Task: estimate the DFT-PBE result for KInSe2 (potassium indium selenide) (I-42d) ((001) plane strained biaxially by -2%).
Answer: CBM effective mass 0.29 m0

Q: What does TPSS give for CuSbF4 (R-3m)?
A: The CBM effective mass is 1.06 m0.

Task: estimate the LAK result for SnCO4 (Cc).
Answer: CBM effective mass 0.52 m0

Q: What does r²SCAN+D3(BJ) give for sodium bismuth sulfide (NaBiS2) (Cccm) (remark: doubtful)?
A: The CBM effective mass is 0.20 m0.

Task: estimate the DFT (LDA) result for ordered Si0.5Ge0.5 (R-3m) (+0.5% [0001] uniaxial strain) (remark: doubtful: the gap is so narrow that the bands may be inverted).
Answer: CBM effective mass 0.19 m0

Q: What does DFT-PBE give for chalcopyrite magnesium silicon phosphide (I-42d) ((001) biaxial strain, ε∥ = +3%, ε⊥ = 0)?
A: The CBM effective mass is 0.37 m0.

Q: What does r²SCAN+rVV10 give for PbAl2HfO6 (R32)?
A: The CBM effective mass is 0.95 m0.

Q: What does DFT (LDA) give for chromium thiophosphate (CrPS4) (C2/m) ((001) plane strained biaxially by -2.25%) (remark: doubtful)?
A: The CBM effective mass is 0.50 m0.

Task: estimate the DFT-PBEsol result for CHfSiO6 (P1) ((100) biaxial strain, ε∥ = +3%, ε⊥ = 0) (remark: doubtful).
Answer: CBM effective mass 1.92 m0

Q: What does DFT-PBEsol give for ordered Sc0.5In0.5N (C2/m) ((001) plane strained biaxially by +1.6%)?
A: The CBM effective mass is 0.15 m0.

Task: estimate the DFT-r2SCAN result for ordered Na0.5Li0.5H (P4/mmm) (remark: doubtful).
Answer: CBM effective mass 0.47 m0

Q: What does PBE+D3(BJ) give for ordered In0.5Ga0.5S (P63mc)?
A: The CBM effective mass is 0.17 m0.